PBEsol+D3(BJ) run on gallium monoselenide, substitutional zinc impurity at the gallium site (Zn_Ga) in a sheet, 1 in 18 (remark: doubtful) finished: net μ_spin per cell = 0.500 Bohr magnetons, highest spin moment of any atom = 0.093 Bohr magnetons
GGA-PBEsol run on H2CdO2 (space group Cm), Cu substituting for Cd, 1 in 6 finished: net μ_spin per cell = 1 Bohr magnetons, highest spin moment of any atom = 0.601 Bohr magnetons
GGA-PBEsol run on ScAuO2 (space group R-3m), substitutional lead impurity at the scandium site (Pb_Sc), 1 in 7 (remark: doubtful) finished: net μ_spin per cell = 0.998 Bohr magnetons
r²SCAN run on hexagonal lanthanum(III) oxide (space group P-3m1), substitutional phosphorus impurity at the oxygen site (P_O) (4-fold site), 11.1% P finished: net μ_spin per cell = 1 Bohr magnetons, highest spin moment of any atom = 0.468 Bohr magnetons
r²SCAN run on 3C-carborundum (space group F-43m), substitutional phosphorus impurity at the carbon site (P_C), 1 in 16 (remark: doubtful) finished: net μ_spin per cell = 0.000 Bohr magnetons, highest spin moment of any atom = 0.000 Bohr magnetons
GGA-PBEsol run on LaYAl2O6 (space group Imm2), Hg substituting for Al, 1 in 8 finished: net μ_spin per cell = 1 Bohr magnetons, highest spin moment of any atom = 0.203 Bohr magnetons
r²SCAN run on Al3P2As (space group P1), Se substituting for As (site 1 of 2), 1 in 4 (remark: doubtful) finished: net μ_spin per cell = 0.331 Bohr magnetons, highest spin moment of any atom = 0.010 Bohr magnetons
LAK run on half-Heusler BiCoHf, substitutional iron impurity at the cobalt site (Fe_Co), 1 in 8 finished: net μ_spin per cell = 1 Bohr magnetons, highest spin moment of any atom = 1.860 Bohr magnetons
PBEsol+D3(BJ) run on In3GaSe3S (space group P3m1), Sn substituting for Ga, under -1.6% of biaxial strain in the (0001) plane (on the ordered crystal's own axes), 1 in 4 (remark: doubtful: the moment doesn't fit the electron count, so bands are partly filled on this k-mesh) finished: net μ_spin per cell = 0.555 Bohr magnetons, highest spin moment of any atom = 0.115 Bohr magnetons
GGA-PBEsol run on rhombohedral AlBiO3, substitutional tin impurity at the bismuth site (Sn_Bi), 1 in 8 finished: net μ_spin per cell = 0.998 Bohr magnetons, highest spin moment of any atom = 0.344 Bohr magnetons
GGA-PBE run on Al2NP (space group R3m), neutral nitrogen interstitial (N_i), under +0.75% of biaxial strain in the (0001) plane (on the ordered crystal's own axes), 28-atom cell (remark: doubtful) finished: net μ_spin per cell = 0.928 Bohr magnetons, highest spin moment of any atom = 0.212 Bohr magnetons
PBE0 run on ordered Cd0.5Hg0.5Te (space group R3m), neutral vacant cadmium site (Vac_Cd), 28-atom cell finished: net μ_spin per cell = 3.998 Bohr magnetons, highest spin moment of any atom = 0.250 Bohr magnetons
LAK run on ordered Mg0.8Cd0.2S (space group Cm), neutral lithium interstitial (Li_i), 30-atom cell (remark: doubtful: the moment doesn't fit the electron count, so bands are partly filled on this k-mesh) finished: net μ_spin per cell = 0.556 Bohr magnetons, highest spin moment of any atom = 0.037 Bohr magnetons
PBE+D3(BJ) run on lithium indate (space group P4/nmm), neutral lithium-on-indium antisite (Li_In), under +1.5% of biaxial strain in the (001) plane (on the ordered crystal's own axes), 32-atom cell (remark: doubtful) finished: net μ_spin per cell = 2.001 Bohr magnetons, highest spin moment of any atom = 0.570 Bohr magnetons
GGA-PBEsol run on L12 MnNi3 (space group Pm-3m), Al substituting for Ni, 4.17% Al finished: net μ_spin per cell = 35.37 Bohr magnetons, highest spin moment of any atom = 3.107 Bohr magnetons
GGA-PBEsol run on AlInO3 (space group R32), substitutional molybdenum impurity at the indium site (Mo_In), 1 in 8 finished: net μ_spin per cell = 3 Bohr magnetons